DFT results

| formula | symmetry | system | method | result | experiment |
|---|---|---|---|---|---|
| TiVGe₂Si₂ | F222 | - | DFT-r2SCAN | mean atomic volume 14.1 Å³ per atom | - |
| hcp Cu | - | (0001) surface plane, slab thickness = 14.9 Å | PBE+D3(BJ) | work function Φ 4.90 eV | Cu (phase not stated): work function 4.65 eV (polycrystal or average over low-index faces) |
| Y₂Sc₂Si₃ | P6̄m2 | - | PET-OMat-S (machine-learned potential) | shear modulus (VRH average) 22.40 GPa; isotropic Young's modulus in the Voigt–Reuss–Hill (VRH) scheme 59.85 GPa; elastic stiffness constant C11 101.4 GPa; elastic stiffness constant C12 59.63 GPa; elastic stiffness constant C13 41.09 GPa; elastic stiffness constant C33 74.34 GPa | - |
| Cd₃Hg₃Se₂STe₃ | Cm | - | PET-OMat-S (machine-learned potential) | polycrystalline shear wave velocity 1.413 km/s; θD from the mean sound velocity 147.6 K | - |
| ordered In₀.₆Ga₀.₄P₀.₂As₀.₈ | Imm2 | - | PET-OMAD-S (machine-learned potential) | bulk modulus B0 59 GPa | - |
| Ni | Fm3̄m | (111) surface plane, slab thickness = 8.1 Å | DFT-PBE | average nearest-neighbour interatomic distance 2.467 Å; film thickness measured between the outermost atomic centers 6.036 Å; minimum atomic pair distance r_min 2.467 Å | - |
| PdNiGe | Amm2 | - | MACE-MPA-0 (machine-learned potential) | mean atomic volume 13.9 Å³ per atom | - |
| RuVO₄ | Cmmm | (100) surface plane, slab thickness = 13.0 Å | DFT-PBEsol | surface energy per unit area 1.09 J/m^2 | - |